Computed values

crystal; system; method; remark; 6th-to-2nd-layer segregation energy, negative when segregation is favoured [eV]; E_seg(6→4), negative = favourable [eV]
GaAs(111)B-2×2 free of foreign adsorbates; neutral B atom on Ga's site, 1.66 nm² cell; HSE06-D3(BJ)//r²SCAN+rVV10; r2SCAN+rVV10 missed its lab check; -0.56; 0.13